intermetallic Ta2CoRh3 (P-1) by DFT (PBEsol) => lattice parameter a 3.840 Å, cell length b 4.709 Å, lattice parameter c 5.355 Å, ρ 14.16 g/cc, mean nearest-neighbour distance 2.615 Å, Rh–neighbour distance averaged over the 12 closest atoms 2.726 Å
InAlGa2As4 (indium aluminum gallium arsenide) (Amm2) by r2SCAN meta-GGA => calculated lowest direct bandgap 0.829 eV
HfMnAu4 (C2/m) by r2SCAN+rVV10 => average DOS within approximately ±0.2 eV of the Fermi level 0.312 states/eV per atom, spin polarization around the Fermi energy 23.42 %, maximum local spin moment 4.336 μB
C40 VSi2 (P6222) by rMS-RPBEl => heat of formation -0.5 eV/atom [observed: formation enthalpy = -125.52 kJ/mol, or -0.43364 eV/atom (298 K)]
ScCuSi (scandium copper silicide) (P63/mmc), -0.8% biaxial strain in the (0001) plane by PET-MAD-S 1.6 (machine-learned potential) => average volume per atom 16 Å3/atom
RbLiHgF6 (rubidium lithium mercury fluoride) (P312), on the lattice of KLiHgF6 by HSE06 hybrid DFT => calculated band-gap energy 0.0 eV
CaMgSb (calcium magnesium antimonide) (I4/mmm) by PBEsol+D3 => calculated band-gap energy 0.0 eV
intermetallic Co2CuAl (I4/mmm) by HISS (remark: doubtful: the cell isn't fully relaxed; without LO-TO splitting) => ω_max(Γ) 358 cm-1
β-TeO3, +2.4% biaxial strain in the (0001) plane, other dimensions held by LAK => energy relative to the unstrained structure 7.074 meV atom⁻¹, average of the two in-plane principal stresses (tension taken as positive) 4.704 GPa
intermetallic Mg8Cu2AlZn (P422), -0.5% uniaxial strain along [001] by r2SCAN meta-GGA (remark: without LO-TO splitting) => ω_max(Γ) 310 cm-1
FeNi2ZnN (iron nickel zinc nitride) (P4/mmm) by OFR2 => heat of formation -0.2 eV/atom
intermetallic Rh2Ni3 (Immm), -1.5% biaxial strain in the (100) plane, other dimensions held by HSE06 hybrid DFT => calculated band-gap energy 0.0 eV
ordered InAs0.8Sb0.2 (R3m), at 1 GPa by r2SCAN0 => average volume per atom 29 Å3/atom
K3Ag2AuCl6 (potassium silver gold chloride) (C2/m) by DFT (PBEsol) => Au–neighbour distance averaged over the 2 closest atoms 2.255 Å, Ag–neighbour distance averaged over the 2 closest atoms 2.299 Å
Y4Ge2N (I4/mmm) by HSE06 hybrid DFT => calculated band-gap energy 0.0 eV
intermetallic Sc3ZrSn2 (P-4m2) by r2SCAN meta-GGA => average DOS within approximately ±0.2 eV of the Fermi level 0.758 states/eV per atom, direction-averaged Drude plasma frequency 2.278 eV, unscreened plasma energy in the basal plane 2.500 eV, Drude ħω_p (c-axis component) 1.750 eV, orientationally averaged ρλ figure of merit 21.22 10⁻¹⁶ Ω m², bulk resistivity × MFP, basal plane 17.62 10⁻¹⁶ Ω m²
Co2PtNiAlSi (I212121), -1% biaxial strain in the (100) plane by r2SCAN meta-GGA => min. optical phonon freq. at Γ (imag. as negative) 94.12 cm-1
Cd3BeS3Te (R3m) by r2SCAN+rVV10 => average volume per atom 24 Å3/atom
LaLuTa2O8 (lanthanum lutetium tantalum oxide) (C2) by HSE06 hybrid DFT => heat of formation -3.3 eV/atom
InBNAs (R3m) by r2SCAN meta-GGA => lattice parameter a 3.469 Å, lattice parameter c 17.20 Å, ρ 5.962 g/cc, mean nearest-neighbour distance 1.838 Å, d_min(In–first shell) 2.171 Å, longest In–neighbour distance in the first coordination sphere 2.171 Å
MgCdGe2P3As (P1) by r2SCAN meta-GGA => hole effective mass (harmonic mean over directions) 0.250 m_e, highest Γ-point phonon frequency of the simulation cell 378.9 cm-1, formation energy referenced to the C2 phases of Cd2Ge2P3As and Mg2Ge2P3As -1.746 meV atom⁻¹
BiAlPAs (Cc) by rVV10 (remark: doubtful) => calculated lowest direct bandgap 0.706 eV
Ag2ZrSeTe2 (Cmc21) by r2SCAN meta-GGA (remark: without LO-TO splitting) => ω_max(Γ) 267 cm-1
Ag2B2SeTe3 (C2) by r2SCAN meta-GGA => d_min(B–first shell) 2.079 Å, longest B–neighbour distance in the first coordination sphere 2.311 Å
intermetallic Ba4Au (Pm-3m) by r2SCAN meta-GGA (remark: without LO-TO splitting) => ω_max(Γ) 97 cm-1
ordered EuGa0.5Al0.5 (R3m) by HSE06+D3(BJ) => average DOS within approximately ±0.2 eV of the Fermi level 0.367 states/eV per atom, spin polarization around the Fermi energy -20.01 %, maximum local spin moment 7.170 μB
WSi3C4 (Amm2) by PET-OMAD-S (machine-learned potential) => average volume per atom 11 Å3/atom
AlB2N3 (Imm2), -1% uniaxial strain along [010] by r2SCAN meta-GGA (remark: without LO-TO splitting) => ω_max(Γ) 962 cm-1
BaSr3Pt4Ni4 (Pmm2) by DFT (PBEsol) => heat of formation -0.4 eV/atom
LuGaAl2Se6 (lutetium gallium aluminum selenide) (R3m) by DFT (PBEsol) => average volume per atom 24 Å3/atom
CaMgVI6 (calcium magnesium vanadium iodide) (P312), +1% biaxial strain in the (0001) plane by r2SCAN+D3(BJ) => magnetization M 0.3 Bohr magnetons per atom
GaAl5P6 (P-4m2), at 3 GPa by r2SCAN meta-GGA => lattice thermal conductivity at 300 K, averaged over x, y and z 54.72 W/m-K, lattice thermal conductivity κ⊥ (normal to c) at 300 K 62.54 W/m-K, lattice thermal conductivity parallel to c (300 K) 39.08 W/m-K, Tr(κL)/3 at 300 K with zero isotopic mass variance 55.45 W/m-K